Calculated properties

Task: estimate the r²SCAN+rVV10 result for SnCl4/α-cristobalite SiO2(101), surface groups: 2.4 OSiMe3 nm⁻² + 2.4 OH nm⁻² (coverage 0.61 × 10¹⁴ cm⁻², molecular state) (remark: distant slab atoms move, so it may depend on the cell's size; one of several forms of this termination).
Answer: net Bader charge of the adsorbate -0.02 e and change in vacuum level on adsorption 0.53 eV

Task: estimate the rev-vdW-DF2 result for MoI2 adsorbed on Mo(110) (remark: a bond is so stretched that an adsorbate may be little more than its pieces; some starts fell apart, so it may be short-lived).
Answer: net Bader charge of the adsorbate -0.83 e, work function change upon adsorption at one adsorbate per 1.12 nm² -0.64 eV and highest harmonic wavenumber of the adsorbate 230 1/cm

Task: estimate the rev-vdW-DF2 result for tailed-C7 adsorbed on Ru(0001) (tailed-C7: a ring of six bare carbon atoms with a seventh on it).
Answer: net Bader charge of the adsorbate -1.74 e, work function change upon adsorption at one adsorbate per 1.02 nm² 0.04 eV and highest harmonic wavenumber of the adsorbate 1253 1/cm

Q: What does rev-vdW-DF2 give for CCHCHCHCCH2CH2CHO adsorbed on Rh(111) (remark: some starts fell apart, so it may be short-lived)?
A: The net Bader charge of the adsorbate is -0.92 e, the work function change upon adsorption at one adsorbate per 1.01 nm² is -1.03 eV and the highest harmonic wavenumber of the adsorbate is 3054 1/cm.

Task: estimate the r²SCAN+rVV10 result for (benzene)(1,3-cyclohexadiene)ruthenium adsorbed on bare Co(0001) (coverage 1.19 per nm², intact) (remark: partly dissociated, with a bond stretched by over 18%).
Answer: net Bader charge of the adsorbate -0.58 e, ΔWF on adsorption -1.76 eV and absolute net spin population of the adsorbate from Hirshfeld analysis 0.08 μ_B

Q: What does rev-vdW-DF2 give for PH2 on Mo/N-terminated β-Mo2N(001) (remark: some starts fell apart, so it may be short-lived)?
A: The net Bader charge of the adsorbate is -0.37 e, the work function change upon adsorption at one adsorbate per 1.08 nm² is -0.02 eV and the highest harmonic wavenumber of the adsorbate is 2305 1/cm.

Q: What does r²SCAN+rVV10 give for AsH2(tBu) adsorbed on hydroxylated α-Al2O3(0001), with 15.3 bridging OH per nm² (coverage 0.73 per nm², intact)?
A: The net Bader charge of the adsorbate is 0.03 e and the change in vacuum level on adsorption is -0.10 eV.